Computed values

InGaZnO4 [P2/m], lithium-silicon pair (Li_Zn–Si_Ga), Ga and Zn ordered in rows, charge +1, spin 1/2, about C1 symmetry, nucleus: O with 2 Ga at 1.86 to 2.08 Å and 2 Zn at 2.04 to 2.05 Å, 2.68 Å from the atom with the most spin | r2SCAN on HSE06 geometries (remark: in a test radical the isotropic part was over 25% off the all-electron value) | ¹⁷O isotropic hyperfine coupling constant: -3.32 MHz | b(¹⁷O) in A∥ = a + 2b: -8.98 MHz
α-cristobalite SiO2(101) with 4.9 single silanols per nm², Br atom (bonded to B; accepting an H bond from O; one of 3 alike) of intact adsorbed BBr3, coverage 0.61 per nm² | r2SCAN ΔSCF on r2SCAN+rVV10 geometries (remark: its lab check passed, but had no case like this) | Br 3d5/2 BE (vs. E_vac of the adsorbate-free surface, one-point calibration to experiment): 75.03 eV